| Formula | Space group | Functional | Modulus of rigidity [GPa] | Elastic modulus [GPa] | experiment |
|---|---|---|---|---|---|
| Gd<sub>4</sub>IrAu<sub>3</sub> | Im-3m | r2SCAN | 32 | 87 | - |
| Li3Sc3Nb2C4 | R-3m | r2SCAN | 38 | 94 | - |
| Pd<sub>5</sub>Bi | Cmme | r2SCAN | 36 | 100 | - |
| Cs<sub>2</sub>RbBiCl<sub>6</sub> | P2<sub>1</sub>/c | r2SCAN+rVV10 | 5 | 14 | - |
| Na<sub>4</sub>SiS<sub>4</sub> (sodium orthothiosilicate) | P-42<sub>1</sub>c | PBE | 10 | 25 | - |
| CaGeN | P4/nmm | r2SCAN | 57 | 141 | - |
| LaRh2In | Fm-3m | PBE | 16.3 | 47 | - |
| zincblende cobalt monoxide | - | r2SCAN+rVV10 | 35 | 98 | CoO (cubic, Fm-3m): Young's modulus 186 GPa (polycrystal, 293 K, isotropic average from single-crystal data); CoO (rock salt, Fm-3m): shear modulus 69.5 GPa (single crystal, 295 K, Hill average from single-crystal constants, ultrasonic pulse) |